Calculated properties

According to PBEsol, Ti4NbCN4 (space group R3m) has a density of states N(E) averaged over approximately E_F ± 0.2 eV of 0.387 states/eV per atom.
At the PET-OMat-S (machine-learned potential) level, PtNiGe2 (space group Pm) (+2.4% biaxial strain in the (100) plane) shows a cell volume per atom of 16 Å³ per atom.